* elemental ruthenium (P6_3/mmc), unsupported nanowire of diameter 0.61 nm with its axis along [10-10], made, 10 atoms per period: RPBE on rescaled r²SCAN geometries (remark: not checked against measurements) excess energy with respect to bulk at 0 K 1.627 eV per atom, excess energy per unit nominal surface area at 0 K 2.86 J/m²
* ruthenium monosilicide (Pm-3m), unsupported nanowire of diameter 0.78 nm with its axis along [110], made, wire stoichiometry Ru8Si8, 16 atoms in the 1D unit cell: RPBE on rescaled r²SCAN geometries (remark: not checked against measurements) excess energy with respect to bulk at 0 K 0.836 eV per atom, excess energy per unit nominal surface area at 0 K 2.07 J/m²